1. α-In<sub>2</sub>Se<sub>3</sub>-type In<sub>2</sub>S<sub>3</sub> monolayer, at +4% biaxial strain, uniform polarization reversal at fixed lattice, starting with the fourfold metal below and sixfold above, s is the path length over all atoms: r2SCAN+rVV10 (remark: not checked against measurements) energy relative to the start at s = 0.29 Å 6.3 meV per 5-atom cell, energy relative to the start at s = 0.59 Å 19.6 meV per 5-atom cell, energy relative to the start at s = 0.9 Å 37.9 meV per 5-atom cell, energy relative to the start at s = 1.2 Å 55.3 meV per 5-atom cell, energy relative to the start at s = 1.5 Å 68.6 meV per 5-atom cell, energy relative to the start at s = 1.82 Å 76.8 meV per 5-atom cell